Simulation summary

| compound | space group | case | theory | ¹⁷O HFC principal value Aii (lowest in magnitude) [MHz] | intermediate-magnitude principal value of the ¹⁷O hyperfine tensor [MHz] | ¹⁷O principal hyperfine coupling constant (largest in magnitude) [MHz] | core spin-polarisation contribution to A_iso(¹⁷O) [MHz] |
|---|---|---|---|---|---|---|---|
| ordered Hf0.5Zr0.5O2 | Pc, no. 7 | Cu at the Hf position, polar orthorhombic phase, Hf and Zr in alternate (001) planes, charge -2, spin 1/2, about C1 symmetry, nucleus: O with 1 Cu at 2.11 Å, 2 Zr at 2.13 to 2.23 Å and 1 Hf at 2.21 Å, 2.11 Å from the atom with the most spin | HSE06 | -22.5 | -22.5 | -46.9 | 6.01 |
| monoclinic ZrO2 | P2_1/c, no. 14 | Ge at the Zr position, charge +1, spin 1/2, about C1 symmetry, nucleus: O with 1 Ge at 1.88 Å and 2 Zr at 2.15 to 2.28 Å, 2.62 Å from the atom with the most spin | HSE06 | 3.28 | 3.59 | -16.6 | 5.32 |